Computed values

Q: What does DFT (r2SCAN) give for an O atom (bonded to 1 In and 2 Ga; 3.96 Å from the defect) at an O vacancy (charge +2; the missing O was bonded to 1 In, 1 Ga and 1 Zn; nearest metals Zn at 2.0 Å, In at 2.3 Å, Ga at 2.9 Å, Zn at 3.2 Å and Ga at 3.3 Å) in low-density a-InGaZnO4 (ρ = 4.75 g/cm³) (remark: not checked against measurements; a learned potential made the glass; without the cell's charged background, about 0.2 eV higher per unit of positive charge; with the core hole its sign may differ)?
A: The initial-state chemical shift of the O 1s binding energy from its mean in the defect-free film is 0.24 eV and the change in the atom's initial-state O 1s binding energy on introducing the defect is -0.04 eV.